DFT results

We ran RPBE ΔSCF on r2SCAN+rVV10 geometries on a surface Ni atom (bonded to 9 Ni, and to C of the adsorbate; 0.1 Å above the adsorbate-free surface's top heavy atom; one of 6 alike) beside reacted Mo(CO)6 (split into C5MoO5 (on Ni) and CO (on Ni)) on clean (111) surface of nickel (coverage 1.20 per nm²) (remark: its lab check passed, but had no case like this; its calibration, in a metal, may not carry over; other products may be lower; about the mean of a spin-split line) and found that its Ni 2p3/2 binding energy (referenced to the Fermi level, calibrated to one measured line) is 852.16 eV.
When a surface Ni atom (bonded to 4 Si, and to I and Hf of the adsorbate; 0.2 Å above the adsorbate-free surface's top heavy atom) beside reacted HfI4 (split into HfI2 (on Ni and Si), I (on Ni) and I (on Si)) on bare, unpassivated NiSi(010) (space group No. 62, Pnma setting, b shortest) (coverage 0.89 per nm²) is calculated with PBEsol ΔSCF on r2SCAN+rVV10 geometries (remark: its lab check passed, but had no case like this; the thin slab distorts; the surface is metastable, as it has a lower form; its calibration, in a metal, may not carry over; other products may be lower), the Ni 2p3/2 binding energy (referenced to the Fermi level, calibrated to one measured line) is 852.99 eV.